DFT results

## Os [P6₃/mmc, #194], self-supporting film (orientation (0001), thickness 1.51 nm), 7 monolayers, 300 K, transport along [11̄00]
PBEsol on rescaled r2SCAN geometries results
remark: not checked against measurements
Sharvin conductance per unit width: 26.5 G₀/nm
area-specific ballistic conductance G_bal/A: 1.36 ×10¹⁵ S/m²
ballistic conductance per unit area relative to bulk: 1.20
CRTA conductivity divided by the bulk value at identical τ: 1.03

## Al-Sc compound Al₃Sc [Pm3̄m, #221], self-supporting film (orientation (100), thickness 1.02 nm), thickness 5 atomic layers, two Al-terminated surfaces, plus an ordered top-side N adlayer, areal density 6 at./nm², T = 300 K, I ∥ [010]
PBEsol on rescaled r2SCAN geometries results
remark: not checked against measurements
conductance per unit width in the ballistic limit (Fermi energy shifted by -0.2 eV): 7.38 G₀/nm
conductance per unit width in the ballistic limit (Fermi energy shifted by -0.1 eV): 6.95 G₀/nm
conductance per unit width in the ballistic limit (Fermi energy shifted by +0.1 eV): 5.28 G₀/nm
conductance per unit width in the ballistic limit (Fermi energy shifted by +0.2 eV): 5.00 G₀/nm

## Cu [Fm3̄m, #225], self-supporting film (orientation (110), thickness 0.76 nm), slab of 6 atomic layers, ordered F adlayer (5.5 atoms/nm²) on the top surface, 300 K, transport along [11̄0]
PBEsol on rescaled r2SCAN geometries results
remark: not checked against measurements
Sharvin conductance per unit width: 7.99 G₀/nm
area-specific ballistic conductance G_bal/A: 0.819 ×10¹⁵ S/m²
ballistic conductance per unit area relative to bulk: 0.692
CRTA conductivity divided by the bulk value at identical τ: 0.487
ballistic conductance relative to the clean film along the same crystal direction: 0.609

## TaAs [I41md], free-standing 1.8 nm thick (112) film, 16 atomic layers, unlike faces with the top one Ta-terminated, 300 K, current along [11-1]
PBEsol on rescaled r2SCAN geometries results
remark: not checked against measurements; functionals differ widely on its moments
conductance per unit width in the ballistic limit (Fermi energy shifted by -0.2 eV): 2.90 G₀/nm
conductance per unit width in the ballistic limit (Fermi energy shifted by -0.1 eV): 4.06 G₀/nm
conductance per unit width in the ballistic limit (Fermi energy shifted by +0.1 eV): 4.32 G₀/nm
conductance per unit width in the ballistic limit (Fermi energy shifted by +0.2 eV): 3.02 G₀/nm

## WSi₂ (tungsten silicide) [I4/mmm, #139], self-supporting film (orientation (110), thickness 0.91 nm), 4 monolayers, 300 K, transport along [11̄0]
RPBE on rescaled r2SCAN geometries results
remark: not checked against measurements
Sharvin conductance per unit width: 6.65 G₀/nm
area-specific ballistic conductance G_bal/A: 0.561 ×10¹⁵ S/m²
ballistic conductance per unit area relative to bulk: 4.22
CRTA conductivity divided by the bulk value at identical τ: 2.71

## NbAs [I41md], free-standing 1.13 nm thick (112) film, 10 atomic layers, unlike faces with the top one Nb-terminated, 300 K, current along [1-10]
r2SCAN results
remark: not checked against measurements; magnetic here, unlike the bulk, perhaps spuriously; functionals differ widely on its moments; very sensitive to the Fermi level
conductance per unit width in the ballistic limit (Fermi energy shifted by -0.2 eV): 2.14 G₀/nm
conductance per unit width in the ballistic limit (Fermi energy shifted by -0.1 eV): 0.855 G₀/nm
conductance per unit width in the ballistic limit (Fermi energy shifted by +0.1 eV): 1.47 G₀/nm
conductance per unit width in the ballistic limit (Fermi energy shifted by +0.2 eV): 2.33 G₀/nm

## Ni-Al compound NiAl [Pm3̄m, #221], self-supporting film (orientation (110), thickness 0.4 nm), 2 monolayers, 300 K, transport along [001]
RPBE on rescaled r2SCAN geometries results
remark: not checked against measurements
conductance per unit width in the ballistic limit (Fermi energy shifted by -0.2 eV): 6.97 G₀/nm
conductance per unit width in the ballistic limit (Fermi energy shifted by -0.1 eV): 7.52 G₀/nm
conductance per unit width in the ballistic limit (Fermi energy shifted by +0.1 eV): 6.08 G₀/nm
conductance per unit width in the ballistic limit (Fermi energy shifted by +0.2 eV): 5.97 G₀/nm

## IrAl [Pm-3m], free-standing 0.64 nm thick (110) film, 3 atomic layers, with 7.9 F atoms/nm² adsorbed in an ordered layer on the top face, 300 K, current along [1-10]
RPBE on rescaled r2SCAN geometries results
remark: not checked against measurements
conductance per unit width in the ballistic limit (Fermi energy shifted by -0.2 eV): 4.74 G₀/nm
conductance per unit width in the ballistic limit (Fermi energy shifted by -0.1 eV): 4.36 G₀/nm
conductance per unit width in the ballistic limit (Fermi energy shifted by +0.1 eV): 2.92 G₀/nm
conductance per unit width in the ballistic limit (Fermi energy shifted by +0.2 eV): 2.74 G₀/nm

## W [Im-3m], free-standing 3.02 nm thick (111) film, 33 atomic layers, 300 K, current along [10-1]
PBEsol on rescaled r2SCAN geometries results
remark: not checked against measurements
Sharvin conductance per unit width: 17.3 G₀/nm
area-specific ballistic conductance G_bal/A: 0.446 ×10¹⁵ S/m²
ballistic conductance per unit area relative to bulk: 0.492
CRTA conductivity divided by the bulk value at identical τ: 0.249

## Ag [Fm3̄m, #225], self-supporting film (orientation (111), thickness 0.24 nm), thickness 1 ML, temperature 300 K, current direction [12̄1]
PBEsol + non-self-consistent spin-orbit coupling on rescaled r2SCAN geometries results
remark: not checked against measurements
Sharvin conductance per unit width: 2.92 G₀/nm
area-specific ballistic conductance G_bal/A: 0.966 ×10¹⁵ S/m²
ballistic conductance per unit area relative to bulk: 1.09
CRTA conductivity divided by the bulk value at identical τ: 1.17

## Au [Fm3̄m, #225], self-supporting film (orientation (100), thickness 1.24 nm), 6 monolayers, 300 K, transport along [011]
r2SCAN results
remark: not checked against measurements
Sharvin conductance per unit width: 13.5 G₀/nm
area-specific ballistic conductance G_bal/A: 0.846 ×10¹⁵ S/m²
ballistic conductance per unit area relative to bulk: 0.937
CRTA conductivity divided by the bulk value at identical τ: 0.885

## MoP [P-6m2], free-standing 0.8 nm thick (0001) film, 5 atomic layers, both faces Mo-terminated, with 5.5 Cl atoms/nm² adsorbed in an ordered layer on the top face, 300 K, current along [11-20]
RPBE on rescaled r2SCAN geometries results
remark: not checked against measurements; the adsorbed atoms are so close that they probably repel and overlap
Sharvin conductance per unit width: 7.19 G₀/nm
area-specific ballistic conductance G_bal/A: 0.696 ×10¹⁵ S/m²
ballistic conductance per unit area relative to bulk: 1.15
CRTA conductivity divided by the bulk value at identical τ: 0.490

## Nb [Im3̄m, #229], self-supporting film (orientation (110), thickness 1.41 nm), 6 monolayers, 300 K, transport along [11̄1̄]
r2SCAN results
remark: not checked against measurements
conductance per unit width in the ballistic limit (Fermi energy shifted by -0.2 eV): 27.6 G₀/nm
conductance per unit width in the ballistic limit (Fermi energy shifted by -0.1 eV): 25.5 G₀/nm
conductance per unit width in the ballistic limit (Fermi energy shifted by +0.1 eV): 24.2 G₀/nm
conductance per unit width in the ballistic limit (Fermi energy shifted by +0.2 eV): 23.5 G₀/nm

## TaN (tantalum nitride) [P6̄m2, #187], self-supporting film (orientation (0001), thickness 0.43 nm), 3 atomic layers, Ta-terminated on both sides, T = 300 K, transport along [112̄0]
RPBE on rescaled r2SCAN geometries results
remark: not checked against measurements; functionals differ widely on its moments
Sharvin conductance per unit width: 7.37 G₀/nm
area-specific ballistic conductance G_bal/A: 1.31 ×10¹⁵ S/m²
ballistic conductance per unit area relative to bulk: 31.6
CRTA conductivity divided by the bulk value at identical τ: 25.9
relative contribution of the majority spin channel to the total ballistic conductance: 33 %

## Ir [Fm3̄m, #225], self-supporting film (orientation (110), thickness 1.09 nm), slab of 8 atomic layers, ordered Cl adlayer (9.5 atoms/nm²) on the top surface, 300 K, transport along [001]
PBEsol + non-self-consistent spin-orbit coupling on rescaled r2SCAN geometries results
remark: not checked against measurements; functionals differ widely on its moments; the adsorbed atoms are so close that they probably repel and overlap
Sharvin conductance per unit width: 13.5 G₀/nm
area-specific ballistic conductance G_bal/A: 0.965 ×10¹⁵ S/m²
ballistic conductance per unit area relative to bulk: 0.495
CRTA conductivity divided by the bulk value at identical τ: 0.221

## NiSi₂ (nickel silicide) [Fm3̄m, #225], self-supporting film (orientation (111), thickness 1.55 nm), 15-atomic-layer slab, both surfaces Si-terminated, unrelaxed spacing of 0.78 Å to the subsurface Ni layer, T = 300 K, transport along [101̄]
PBEsol on rescaled r2SCAN geometries results
remark: not checked against measurements
conductance per unit width in the ballistic limit (Fermi energy shifted by -0.2 eV): 8.03 G₀/nm
conductance per unit width in the ballistic limit (Fermi energy shifted by -0.1 eV): 8.79 G₀/nm
conductance per unit width in the ballistic limit (Fermi energy shifted by +0.1 eV): 10.4 G₀/nm
conductance per unit width in the ballistic limit (Fermi energy shifted by +0.2 eV): 10.4 G₀/nm

## VSi2 [P6222], free-standing 0.74 nm thick (10-10) film, 11 atomic layers, both faces Si-terminated and cut 0.64 Å above the next Si layer, 300 K, current along [1-210]
r2SCAN results
remark: not checked against measurements
Sharvin conductance per unit width: 2.52 G₀/nm
area-specific ballistic conductance G_bal/A: 0.264 ×10¹⁵ S/m²
ballistic conductance per unit area relative to bulk: 0.646
CRTA conductivity divided by the bulk value at identical τ: 0.578

## Ru-Al compound RuAl [Pm3̄m, #221], self-supporting film (orientation (110), thickness 0.63 nm), 3 monolayers, 300 K, transport along [11̄0]
RPBE on rescaled r2SCAN geometries results
remark: not checked against measurements
Sharvin conductance per unit width: 7.24 G₀/nm
area-specific ballistic conductance G_bal/A: 0.875 ×10¹⁵ S/m²
ballistic conductance per unit area relative to bulk: 0.659
CRTA conductivity divided by the bulk value at identical τ: 0.506

## Mo₃Si (molybdenum silicide) [Pm3̄n, #223], self-supporting film (orientation (111), thickness 0.46 nm), 7 atomic layers, Si-terminated on both sides, T = 300 K, transport along [101̄]
r2SCAN results
remark: not checked against measurements
conductance per unit width in the ballistic limit (Fermi energy shifted by -0.2 eV): 1.11 G₀/nm
conductance per unit width in the ballistic limit (Fermi energy shifted by -0.1 eV): 1.73 G₀/nm
conductance per unit width in the ballistic limit (Fermi energy shifted by +0.1 eV): 2.38 G₀/nm
conductance per unit width in the ballistic limit (Fermi energy shifted by +0.2 eV): 1.90 G₀/nm

## Rh [Fm-3m], free-standing 0.76 nm thick (100) film, 4 atomic layers, 300 K, current along [001]
PBEsol + non-self-consistent spin-orbit coupling on rescaled r2SCAN geometries results
remark: not checked against measurements; functionals differ widely on its moments
Sharvin conductance per unit width: 22.6 G₀/nm
area-specific ballistic conductance G_bal/A: 2.32 ×10¹⁵ S/m²
ballistic conductance per unit area relative to bulk: 0.989
CRTA conductivity divided by the bulk value at identical τ: 0.611

## WC (tungsten carbide) [P6̄m2, #187], self-supporting film (orientation (112̄0), thickness 0.44 nm), 3 monolayers, 300 K, transport along [0001]
PBEsol on rescaled r2SCAN geometries results
remark: not checked against measurements; functionals differ widely on its moments
Sharvin conductance per unit width: 7.29 G₀/nm
area-specific ballistic conductance G_bal/A: 1.30 ×10¹⁵ S/m²
ballistic conductance per unit area relative to bulk: 5.29
CRTA conductivity divided by the bulk value at identical τ: 3.88

## NiSi (nickel silicide) [Pnma, #62], self-supporting film (orientation (100), thickness 0.77 nm), atomic layers: 12, termination: Si on Ni (both surfaces), as-cut outer layer spacing: 0.87 Å, adsorbate: F (ordered, top surface), coverage: 5.4 atoms/nm², temperature: 300 K, current direction: [010]
RPBE on rescaled r2SCAN geometries results
remark: not checked against measurements
conductance per unit width in the ballistic limit (Fermi energy shifted by -0.2 eV): 6.88 G₀/nm
conductance per unit width in the ballistic limit (Fermi energy shifted by -0.1 eV): 6.38 G₀/nm
conductance per unit width in the ballistic limit (Fermi energy shifted by +0.1 eV): 5.31 G₀/nm
conductance per unit width in the ballistic limit (Fermi energy shifted by +0.2 eV): 4.92 G₀/nm

## Al-Ti compound Al₃Ti [I4/mmm, #139], self-supporting film (orientation (101), thickness 0.44 nm), D022 structure, 5 atomic layers, both faces Al-terminated and cut 0.87 Å above the next Al layer, 300 K, current along [010]
r2SCAN results
remark: not checked against measurements; magnetic here, unlike the bulk, perhaps spuriously; functionals differ widely on its moments
conductance per unit width in the ballistic limit (Fermi energy shifted by -0.2 eV): 3.17 G₀/nm
conductance per unit width in the ballistic limit (Fermi energy shifted by -0.1 eV): 2.87 G₀/nm
conductance per unit width in the ballistic limit (Fermi energy shifted by +0.1 eV): 2.85 G₀/nm
conductance per unit width in the ballistic limit (Fermi energy shifted by +0.2 eV): 3.82 G₀/nm

## TiN (titanium nitride) [Fm3̄m, #225], self-supporting film (orientation (100), thickness 0.42 nm), 2 monolayers, 300 K, transport along [011]
r2SCAN results
remark: not checked against measurements
conductance per unit width in the ballistic limit (Fermi energy shifted by -0.2 eV): 6.98 G₀/nm
conductance per unit width in the ballistic limit (Fermi energy shifted by -0.1 eV): 6.67 G₀/nm
conductance per unit width in the ballistic limit (Fermi energy shifted by +0.1 eV): 8.97 G₀/nm
conductance per unit width in the ballistic limit (Fermi energy shifted by +0.2 eV): 9.79 G₀/nm

## Ta [Im-3m], free-standing 1.87 nm thick (110) film, 8 atomic layers, 300 K, current along [1-1-1]
PBEsol + non-self-consistent spin-orbit coupling on rescaled r2SCAN geometries results
remark: not checked against measurements
Sharvin conductance per unit width: 32.6 G₀/nm
area-specific ballistic conductance G_bal/A: 1.36 ×10¹⁵ S/m²
ballistic conductance per unit area relative to bulk: 0.749
CRTA conductivity divided by the bulk value at identical τ: 0.587

## Rh-Al compound RhAl [Pm3̄m, #221], self-supporting film (orientation (110), thickness 0.42 nm), 2 monolayers, 300 K, transport along [001]
RPBE on rescaled r2SCAN geometries results
remark: not checked against measurements
conductance per unit width in the ballistic limit (Fermi energy shifted by -0.2 eV): 5.33 G₀/nm
conductance per unit width in the ballistic limit (Fermi energy shifted by -0.1 eV): 4.94 G₀/nm
conductance per unit width in the ballistic limit (Fermi energy shifted by +0.1 eV): 4.62 G₀/nm
conductance per unit width in the ballistic limit (Fermi energy shifted by +0.2 eV): 4.71 G₀/nm

## TiSi (titanium silicide) [Pnma, #62], self-supporting film (orientation (010), thickness 0.18 nm), thickness 1 ML, temperature 300 K, current direction [100]
PBEsol on rescaled r2SCAN geometries results
remark: not checked against measurements; partly reconstructed from the ideal cut; functionals differ widely on its moments
conductance per unit width in the ballistic limit (Fermi energy shifted by -0.2 eV): 0.622 G₀/nm
conductance per unit width in the ballistic limit (Fermi energy shifted by -0.1 eV): 0.288 G₀/nm
conductance per unit width in the ballistic limit (Fermi energy shifted by +0.1 eV): 0.362 G₀/nm
conductance per unit width in the ballistic limit (Fermi energy shifted by +0.2 eV): 1.80 G₀/nm

## Ru [P6₃/mmc, #194], self-supporting film (orientation (101̄0), thickness 2.35 nm), conduction along [12̄10] at 300 K, 20 layers of atoms, each face ending in Ru and cut 0.78 Å above the layer beneath
PBEsol on rescaled r2SCAN geometries results
remark: not checked against measurements; functionals differ widely on its moments
conductance per unit width in the ballistic limit (Fermi energy shifted by -0.2 eV): 38.5 G₀/nm
conductance per unit width in the ballistic limit (Fermi energy shifted by -0.1 eV): 38.1 G₀/nm
conductance per unit width in the ballistic limit (Fermi energy shifted by +0.1 eV): 38.1 G₀/nm
conductance per unit width in the ballistic limit (Fermi energy shifted by +0.2 eV): 39.7 G₀/nm

## Cu-Al compound CuAl₂ [I4/mcm, #140], self-supporting film (orientation (110), thickness 1.84 nm), 17 atomic layers, symmetric Al termination, as-cut d12 = 1.35 Å to the subsurface Al layer, T = 300 K, I ∥ [11̄1̄]
PBEsol on rescaled r2SCAN geometries results
remark: not checked against measurements
Sharvin conductance per unit width: 19.2 G₀/nm
area-specific ballistic conductance G_bal/A: 0.806 ×10¹⁵ S/m²
ballistic conductance per unit area relative to bulk: 0.820
CRTA conductivity divided by the bulk value at identical τ: 0.648

## RhSi (rhodium silicide) [Pnma, #62], self-supporting film (orientation (001), thickness 0.64 nm), 8-atomic-layer slab, both surfaces Si-terminated, unrelaxed spacing of 0.93 Å to the subsurface Rh layer, T = 300 K, transport along [100]
RPBE on rescaled r2SCAN geometries results
remark: not checked against measurements
conductance per unit width in the ballistic limit (Fermi energy shifted by -0.2 eV): 2.51 G₀/nm
conductance per unit width in the ballistic limit (Fermi energy shifted by -0.1 eV): 3.10 G₀/nm
conductance per unit width in the ballistic limit (Fermi energy shifted by +0.1 eV): 2.01 G₀/nm
conductance per unit width in the ballistic limit (Fermi energy shifted by +0.2 eV): 1.79 G₀/nm

## CoAl [Pm-3m], free-standing 1.2 nm thick (110) film, 6 atomic layers, 300 K, current along [1-10]
r2SCAN on rescaled PBEsol geometries results
remark: not checked against measurements
Sharvin conductance per unit width: 6.56 G₀/nm
area-specific ballistic conductance G_bal/A: 0.425 ×10¹⁵ S/m²
ballistic conductance per unit area relative to bulk: 1.12
CRTA conductivity divided by the bulk value at identical τ: 0.950

## Al [Fm3̄m, #225], self-supporting film (orientation (111), thickness 3.91 nm), 17 monolayers, 300 K, transport along [12̄1]
PBEsol on rescaled r2SCAN geometries results
remark: not checked against measurements
conductance per unit width in the ballistic limit (Fermi energy shifted by -0.2 eV): 62.6 G₀/nm
conductance per unit width in the ballistic limit (Fermi energy shifted by -0.1 eV): 62.1 G₀/nm
conductance per unit width in the ballistic limit (Fermi energy shifted by +0.1 eV): 63.0 G₀/nm
conductance per unit width in the ballistic limit (Fermi energy shifted by +0.2 eV): 63.2 G₀/nm